LDA on r2SCAN+rVV10 geometries run on free-standing (100) slab of antipolar orthorhombic (Pbca) ZrO₂ with 6 cation layers, indexed on a 10.1 × 5.3 × 5.1 Å cell, with 1 × (3 O replaced by 2 N) on each face per 27 Å² cell (remark: not checked against measurements) finished: specific surface energy (mean of both faces, relative to the crystal and free NH3 and H2O at 0 K) = 4.80 J/m2, E_form referenced to monoclinic P21/c bulk and free molecular NH₃ and H₂O at 0 K = 1361.7 meV per cation, E(parent bulk) − E(monoclinic P21/c bulk) = 26.4 meV per cation, oxygen-to-nitrogen exchange reaction energy of the bare film with NH₃, evolving H₂O, per 3 O replaced by 2 N (negative when favoured) = 4.756 eV, unsigned vacuum potential jump ΔV_vac between opposite faces = 0.00 eV
one-shot HSE06 on r2SCAN+rVV10 orbitals and geometries run on substrate-free HfO₂ film 2 cation layers thick, cut parallel to the (111) plane of the monoclinic P21/c crystal, bare (remark: not checked against measurements) finished: specific surface energy (mean of both faces) = 1.32 J/m2, ΔE vs. bulk monoclinic (P21/c) = 1004.1 meV per cation